When P on In's site next to P on In's site in zinc-blende InP (F-43m) (charge +1, spin 1/2, about C1 symmetry, nucleus: P with 1 P at 2.23 Å and 3 In at 2.59 to 2.64 Å, 4.1 Å from the atom with the most spin) is calculated with DD-PBE0 on HSE06 geometries (remark: this charge is never the stable one), the Voronoi spin population of the atom is 0.072 electrons. When a zinc-for-silicon substitution (Zn<sub>Si</sub>) in 3C-SiC (3C polytype, charge +1, spin 3/2, about Td symmetry, nucleus: Si with 4 C at 1.87 to 1.89 Å, 1.87 Å from the atom with the most spin, mean of 12 alike) is calculated with HSE06 (remark: the isotropic part lacks core polarization), the ²⁹Si a<sub>iso</sub> is 7.80 MHz and the anisotropic HF interaction constant b for ²⁹Si (defined by A∥ = a + 2b) is -0.53 MHz. When a surface W atom (bonded to H and 10 W, and to C and Al of the adsorbate; 0.1 Å above the adsorbate-free surface's top heavy atom) beside intact adsorbed AlMe3 on bare W(110) slab (coverage = 0.88/nm2) is calculated with RPBE ΔSCF on r²SCAN+rVV10 geometries (remark: its lab check passed, but had no case like this; at best metastable, as a reacted form is lower), the W 4f7/2 binding energy (referenced to the Fermi level, calibrated to one measured line) is 31.28 eV and the ΔE<sub>B</sub>(W 4f7/2) relative to the substrate line is -0.12 eV. When the aluminum–lanthanum complex (Al<sub>Hf</sub>–La<sub>Hf</sub>) in monoclinic HfO<sub>2</sub> (charge -1, spin 1/2, about C1 symmetry, nucleus: Hf with 7 O at 2.02 to 2.32 Å, 2.13 Å from the atom with the most spin) is calculated with HSE06 (remark: this charge is never the stable one; the isotropic part lacks core polarization), the A<sub>iso</sub>(¹⁷⁷Hf) is -23.6 MHz and the ¹⁷⁷Hf anisotropic hyperfine parameter b (A∥ = a + 2b) is -0.72 MHz. When the aqueous cleavage of the Ti-O bond of Ti(OH)3-OTi(OH)3 (a cluster model of TiO2) by acid hydrolysis with H3O⁺ (3 further explicit waters, etchant at 1 mol/L, hydrolysis) is calculated with ωB97M-V/SMD//B3LYP-D4 (remark: this method missed its lab check; the metal has fewer neighbors than in many solids, so may react far more easily than its film; the metal may hold too few waters; ωB97M-V's barriers on metals are below measured ones; forms with a further bridge, which can be much lower, were left out), the gas-phase electronic contribution to ΔG‡ at 25 °C is 105.3 kJ mol⁻¹, the ΔΔG‡_solv (continuum model, 25 °C) is -69.3 kJ mol⁻¹, the zero-point correction to the Gibbs free energy barrier at 25 °C is 2.4 kJ mol⁻¹, the finite-temperature enthalpy correction to the Gibbs free energy barrier (without ZPVE) at 25 °C is -1.5 kJ mol⁻¹ and the entropic component of the activation free energy (−TΔS, 25 °C) is 2.8 kJ mol⁻¹. When Si<sub>3</sub>Ge in the P-4m2 structure with 2.08% substitution of Si by Mg (7.5×10²⁰ cm⁻³) (ordered-alloy crystal, periodically repeated neutral dopant, C2v site next to 2 Si and 2 Ge, fixed undoped r2SCAN cell, no spin–orbit coupling) is calculated with HSE06 on r²SCAN geometries (remark: not checked against measurements; unreliable, as the coarse k-mesh may polarize the carriers falsely; its carriers are neither clearly free nor bound), the minority-minus-majority spin splitting of the conduction band minimum (CBM) is 0.010 eV. We ran PBEsol + non-self-consistent spin-orbit coupling on rescaled r²SCAN geometries on a free-standing (111) slab, 1.19 nm thick, of cubic Au (Fm-3m, #225) (5-atomic-layer slab, ordered N adsorption on the top side at a coverage of 6.8 × 10¹⁴ atoms/cm², conduction along [1-21] at 300 K) (remark: not checked against measurements) and found that its ballistic conductance per unit width at E − E<sub>F</sub> = -0.2 eV is 9.89 G₀/nm, its ballistic conductance per unit width at E − E<sub>F</sub> = -0.1 eV is 9.81 G₀/nm, its ballistic conductance per unit width at E − E<sub>F</sub> = +0.1 eV is 8.67 G₀/nm and its ballistic conductance per unit width at E − E<sub>F</sub> = +0.2 eV is 8.34 G₀/nm. We ran ωB97M-V/SMD//B3LYP-D4 with no outer waters on aqueous [As(PO4)(OH)2]²⁻ (trigonal pyramidal, singlet, ligand bound by 1 phosphoryl O; ligand, in any protonation state: phosphate) and found that its q<sub>IAO</sub>(As) is 1.33 e, its partial charge of the coordinated PO<sub>4</sub> group in the intrinsic atomic orbital basis is -2.27 e, its mean IAO charge of the hydroxo ligands is -0.53 e and its net atomic charge of the most positive H from IAO population analysis is 0.365 e. We ran r²SCAN-D4/SMD//B3LYP-D4 on the oxidation of the Si–Si bond in the silicon cluster model SiH<sub>2</sub>F-SiH<sub>3</sub> by ClO⁻ in aqueous solution (3 extra explicit H2O, [etchant] = 1 M, multistep oxidation pathway) (remark: this method missed its lab check; the change with temperature is unreliable; rough, as its top isn't a saddle; only the oxidant's O transfer was searched, and its Cl transfer may be much faster) and found that its log10 of the Eyring rate constant per bond (s⁻¹) at 80 °C and 1 M etchant is 5.7. When a chromium-for-titanium substitution (Cr<sub>Ti</sub>) in anatase TiO<sub>2</sub> (I4<sub>1</sub>/amd, #141) (charge +2, spin 1, about Cs symmetry, nucleus: O with 1 Cr at 1.87 Å and 2 Ti at 2.00 to 2.01 Å, 1.87 Å from the atom with the most spin, mean of 2 alike) is calculated with r²SCAN on HSE06 geometries (remark: a lower, rearranged state exists; the ground state is unsure), the oxygen-17 quadrupole coupling constant (QCC) is -3.27 MHz and the Voronoi spin population of the atom is 0.091 electrons. When an O atom (bonded to 1 Ga and 2 Zn; to 1 Ga and 3 Zn without the defect; 2.82 Å from the defect) at an O vacancy (charge +2; the missing O was bonded to 1 Ga and 3 Zn; nearest metals Ga at 2.1 Å, Zn at 2.7 Å, Zn at 2.8 Å, Zn at 2.9 Å and Ga at 3.2 Å) in gallium zinc oxide (amorphous, 1 Ga per 1 Zn) is calculated with r2SCAN (remark: not checked against measurements; a learned potential made the glass; includes a lasting rearrangement of the glass; without the cell's charged background, about 0.2 eV higher per unit of positive charge; with the core hole its sign may differ), the initial-state O 1s binding energy relative to the average for oxygen in the defect-free film is -0.52 eV and the initial-state ΔBE(O 1s) vs. the same atom without the defect is -0.47 eV. We ran ωB97M-V//ωB97X-D3(BJ) on the gas-phase conversion of Nb(CH<sub>3</sub>)<sub>3</sub>Cl<sub>2</sub> to Nb(CH<sub>3</sub>)<sub>3</sub>ClI via protonolysis by HI with release of HCl (remark: this method missed its lab check on transition metals' reaction enthalpies) and found that its 298 K reaction enthalpy is 21.6 kJ mol⁻¹, its ΔG<sub>rxn</sub> (100 °C, 1 bar) is 19.8 kJ mol⁻¹, its ΔG<sub>rxn</sub> (200 °C, 1 bar) is 19.4 kJ mol⁻¹, its ΔG<sub>rxn</sub> (300 °C, 1 bar) is 19.0 kJ mol⁻¹ and its ΔG<sub>rxn</sub> (400 °C, 1 bar) is 18.7 kJ mol⁻¹. We ran PBEsol ΔSCF on r²SCAN+rVV10 geometries on a surface Cu atom (bonded to 9 Cu, and to N of the adsorbate; 0.3 Å above the adsorbate-free surface's top heavy atom) beside intact adsorbed trimethyl(pyrrolidino)silane on bare Cu(111) slab (coverage = 0.67/nm2) (remark: its lab check passed, but had no case like this) and found that its Cu 2p3/2 binding energy (referenced to the Fermi level, calibrated to one measured line) is 932.34 eV and its ΔE<sub>B</sub>(Cu 2p3/2) relative to the substrate line is -0.47 eV. When a near-interface V_Si in the pseudomorphic Si/Si<sub>0.75</sub>Ge<sub>0.25</sub>(001) heterostructure (7.6 Å from interface 1 on the Si<sub>0.75</sub>Ge<sub>0.25</sub> side, at a site with 1 Ge and 3 Si nearest neighbours) is calculated with HISS (remark: one site in one model; shallow levels aren't counted; a broken-symmetry spin state), the equilibrium trap charge state with the Fermi level at E<sub>v</sub> of Si<sub>0.75</sub>Ge<sub>0.25</sub> is 1 e and the stable charge q at the Si<sub>0.75</sub>Ge<sub>0.25</sub> conduction-band edge Fermi level position is -1 e. We ran RPBE on tungsten at the coincidence-lattice interface of rhodium (111) with the nitrogen-terminated (0001) face of WC-type TaN (solute coverage 1 atom per 1.00 nm², 16:13 coincidence cell, 13.9° rotation, TaN strained 1.5% and 1.5%) (remark: not checked against measurements; an idealized interface, with no sites tried inside the TaN) and found that its E<sub>seg</sub>,min (from a bulk Rh substitutional site, negative if bound) is -0.27 eV. We ran PBEsol on La-doped ferroelectric orthorhombic HfO<sub>2</sub> (Pca2_1) with 12.5% of the cations substituted, the dopants clustered on neighboring sites and charge-compensating vacancies on 3.12% of the O sites (σ = 0, Hf<sub>28</sub>La<sub>4</sub>O<sub>62</sub> cell, uniform +P → tetragonal → −P switching) (remark: the same calculation in r2SCAN+rVV10 missed its lab check; the polar phase is strongly distorted; real films switch at far lower fields) and found that its intrinsic coercive field from max. dE/dP along the path, forward switching is 4.5 MV/cm and its theoretical intrinsic coercivity from the steepest slope of the polarization-reversal path, backward is 4.5 MV/cm. When MoCl<sub>4</sub>(ads) → MoCl<sub>3</sub>(ads) + Cl(ads) on Mo(321) at an Al precoverage of 5.4 nm⁻² (1.11 nm² surface supercell) is calculated with r²SCAN+rVV10//rev-vdW-DF2 (remark: the same calculation in rev-vdW-DF2 missed its lab check on clean surfaces' barriers), the TS energy vs. gas-phase reactant is -4.42 eV and the TS energy shift, covered minus clean surface, gas-referenced is 1.73 eV. When the carbon-depositing step CCF<sub>2</sub>* → CF<sub>2</sub>* + C* on the (100) face of rhodium is calculated with harmonic transition-state theory on RPBE//rev-vdW-DF2, the log10 of the forward rate constant in s⁻¹ at 200 °C is 3.6, the log10 of the forward rate constant in s⁻¹ at 300 °C is 5.3, the log10 of the forward rate constant in s⁻¹ at 400 °C is 6.5 and the log10 of the reverse rate constant in s⁻¹ at 300 °C, per site at unit coverages is 0.2. We ran optB88-vdW//rev-vdW-DF2 on the reaction Al(Me-amd)(CH3)2* → Al(CH3)2* + Me-amd* on Al/Cu-terminated η2-CuAl(001) (axes b < c < a) (Me-amd: N,N'-dimethylacetamidinate) (remark: the same calculation in rev-vdW-DF2 missed its lab check; no saddle was found on the path) and found that its ΔE<sub>max</sub> of the proposed path vs. adsorbed reactant is 0.42 eV and its apparent barrier along the proposed path, referenced to the gas-phase reactant is -1.70 eV. When O-vacancy defect near the interface between SiO<sub>2</sub> and Si(110) (interface 2, depth 3.4 Å into a-SiO<sub>2</sub>, 2 silicon neighbors) is calculated with HSE06 (remark: one site in one model; one charge is only metastable; its rebonding leaves an atom further out short of a bond; this method missed its lab check; includes rebonding), the ΔQ between the relaxed geometries of charge states +2 and 0 is 14.4 amu^½ Å. We ran rev-vdW-DF2 on the band of the antisymmetric C-H stretch of CH2 bonded to two C (mixed with the symmetric C-H stretch of CH3 bonded to C; one mode per cell) at the reacting site after the step O-H* + Ru(EtCp)2 → O-Ru(EtCp)* + EtCpH on hydroxyl-covered (0001) face of alpha-Al<sub>2</sub>O<sub>3</sub> with 15.3 bridged OH groups/nm² (1.4 nm² supercell) (remark: the product may have lower forms) and found that its average length of the stretching bonds is 1.108 angstrom. When the reaction NH2(surface) + HBr(g) → Br(surface) + NH3(g) on (10-10) surface of β-Si<sub>3</sub>N<sub>4</sub> bearing 4.5 NH<sub>2</sub> and 4.5 NH per nm², after 0.8 NH<sub>2</sub> per nm² were replaced by Br (surface unit cell of 1.32 nm²) is calculated with RPBE//r²SCAN+rVV10 (remark: not checked against measurements), the mean reaction energy between zero coverage and this coverage is -0.20 eV. When the bound vacancy–helium pair in hexagonal Ti (P6<sub>3</sub>/mmc, #194) (He adjacent to 3 Ti) is calculated with RPBE on rescaled r²SCAN geometries (remark: not checked against measurements), the binding energy E<sub>b</sub> between the vacancy and the He interstitial (zero-point vibrations omitted, positive if binding is favourable) is 1.32 eV and the zero-point-corrected vacancy binding energy E<sub>bind</sub> of interstitial He (ZPE from r2SCAN, positive when binding is favorable) is 1.37 eV. When an O atom (bonded to 1 In, 1 Ga and 1 Zn; to 2 In, 1 Ga and 1 Zn without the defect; 3.75 Å from the defect) at an O vacancy holding one H (charge +1; as H on metal; the missing O was bonded to 2 Ga and 1 Zn; nearest metals Ga at 1.7 Å, Ga at 1.7 Å, Zn at 2.6 Å, Ga at 3.5 Å and Zn at 3.5 Å) in In-Ga-Zn oxide (amorphous, 2:3:1 metal atomic ratio) is calculated with LAK on r²SCAN geometries (remark: such values missed their lab check; a learned potential made the glass; includes a lasting rearrangement of the glass), the ¹⁷O NMR quadrupolar coupling parameter C_Q is 4.12 MHz.